{"compound": "decomposition of surface-bound MoO₂Br₂ to surface-bound MoO₂Br and Br on Mo(110) with 10.7 coadsorbed O atoms per nm²", "system": "A = 1.12 nm²", "method": "RPBE//rev-vdW-DF2", "remark": "the layer has a lower arrangement that the search missed; the barrier may be too high, as the path starts above the reactants' lowest state; the layer rearranges into a higher form than its reference, and a lower one may exist", "transition-state energy referenced to the vapour-phase reactant [eV]": -0.15, "transition-state destabilization relative to the clean surface, both energies referenced to the gas (positive = less stable) [eV]": 2.91}
{"compound": "reaction Ru(acac)2(CO)2* → Ru(CH3C(O)CHC(CH2)O)(acac)(CO)2* + H* on Ru(0001) precovered with 12.6 Si per nm²", "system": "1.59 nm² cell, acac: acetylacetonate", "method": "optB88-vdW//rev-vdW-DF2", "remark": "the same calculation in rev-vdW-DF2 missed its lab check on clean surfaces' barriers; the layer has a lower arrangement that the search missed; the barrier may be far too high, as the path may not begin at the reactant's lowest pose; the surface itself rearranges; the layer rearranges into a lower form than its reference; the search may have missed a lower arrangement of the layer; only an estimate, as no saddle converged", "transition-state energy referenced to the vapour-phase reactant [eV]": -0.27}
{"compound": "CH₄* → CH₃* + H* on Rh(111)", "method": "RPBE//rev-vdW-DF2", "transition-state energy referenced to the vapour-phase reactant [eV]": 1.03}